Simulation summary

According to ωB97X-D3(BJ), the transition state of the gas-phase ligand exchange NbH2F3 + SiH4 → NbH3F2 + SiH3F (singlet path) has a magnitude of the imaginary vibrational frequency of 194 cm^-1, a r(Nb–Si) for the extra bond linking the two reactants of 3.00 Å, a Mayer bond order of the additional Nb–Si bond between the two reactants of 0.27 and a Hirshfeld fragment charge (first reactant) of 0.01 e. According to r²SCAN, an O vacancy holding one H in amorphous In-Sn oxide (In:Sn = 5:1) (mean over sites) (remark: a learned potential made the glass; not checked against measurements; the RPA puts such levels lower in energy; some of its traps are shallow in r2SCAN, and may ionise in a larger cell; leaves out sites that trap nothing; at some sites another trap is over 1 eV lower) has a trap depth Ec − Et (+/-) of -1.39 eV and an E_CBM − ε(+1/-1), with any energy-lowering hop made in each charge state of -1.57 eV. At the HSE06 + one-dimensional multiphonon theory level, B on Si's site next to interstitial Cu in alpha-quartz SiO2 [P3221] (net spin 1 μB at charge -1 and 0 μB at charge -2, in a metastable form at charge -2) (remark: one charge is never the lowest (negative U); the repulsion is overstated; such values missed their lab check badly, and real capture can be far faster) shows a direct multiphonon electron capture cross-section at room temperature, charge state -1 of 2.1e-18 cm², a direct multiphonon electron capture cross-section at 150 K, charge state -1 of 1e-19 cm², a direct multiphonon electron capture cross-section at 450 K, charge state -1 of 8e-18 cm², a Cn (300 K, direct multiphonon capture, defect charge q = -1 before capture) of 3.5e-11 cm³/s and a thermal activation energy of σn near 300 K, electron capture at q = -1 of 0.10 eV. At the PBEsol ΔSCF on r²SCAN+rVV10 geometries level, a surface Hf atom (bonded to 6 O, and to O of the adsorbate; 2.0 Å below the adsorbate-free surface's top heavy atom) beside intact adsorbed MoO2Cl2 on hydroxylated monoclinic HfO2(-111), with 2.3 terminal OH, 2.3 bridging OH and 2.3 H2O per nm² (coverage 0.76 per nm²) (remark: its lab check passed, but had no case like this; its calibration, in a metal, may not carry over; a bond of the surface opens; less sure for a transition metal in a compound) shows a binding energy Eb of the hafnium 4f7/2 level with respect to the vacuum level of the surface without adsorbates (calibrated to one measured line) of 20.70 eV. According to r²SCAN+rVV10, a Si dangling bond (backed by two Si and one Ge, a centre of the Pb family) near the interface of SiO2 on Si0.5Ge0.5(001) strained to Si (0.9 Å into the Si0.5Ge0.5 from interface 1, total charge 0, reaction: Si• + HCl → Si-Cl + H) (remark: one path at one site in one model; a route with other bond changes is lower; the released atom ends up bonded, not free; the products have a lower arrangement; not checked against measurements) has an energy of the transition state relative to the final state of 1.00 eV. At the rev-vdW-DF2 level, SiHCl3* dissociation to SiHCl2* + Cl* on the (111) face of Si-terminated CoSi2 carrying 0.7 diisopropyl-diazabutadiene per nm² (1.49 nm² cell, iPr-dad: 1,4-diisopropyl-1,4-diazabutadiene) (remark: not checked against measurements) shows a reaction energy for separately adsorbed reactants and products of -0.95 eV. According to rev-vdW-DF2, CH3(ads) on Ir(100) (1.19 nm² of surface per periodic cell) (remark: at best metastable in rev-vdW-DF2; a forced packing, past saturation; lies above a mixture of thinner and denser layers in rev-vdW-DF2) has an adsorption energy per adsorbate averaged over the adlayer, 12.6 per square nanometre, negative if bound of -1.46 eV. At the r²SCAN+rVV10 level, the etch step (*GeH)(*Si)2Si(OH) + H2O(g) + H2O(g) → (*Si)2Si(OH)2 + *GeH2 + H2O(g) (H2O breaking the Si-Ge dimer bond, with a second H2O as the proton's relay) on (100) surface of Si0.5Ge0.5 in the 2×1 reconstruction with one H at each end of every dimer (attack on the 2.47 Å bond of Si, initial distances to O, Si, Si and Ge of 1.66, 2.35, 2.36 and 2.47 Å respectively, 1.22 nm² slab cell) (remark: one random arrangement of the alloy; the saddle may be that of another motion) shows a Si-O distance at the transition state (a bond that the reaction forms) of 1.79 Å, a O-H distance at the transition state (a bond that the reaction forms) of 1.42 Å, a Ge-H distance at the transition state (a bond that the reaction forms) of 2.50 Å, a transition-state O-H bond length, shorter of the two bonds broken of 0.98 Å, an O-H distance at the TS (longer of the two bonds cleaved) of 1.06 Å and a scissile Si–Ge bond length in the transition structure of 3.57 Å.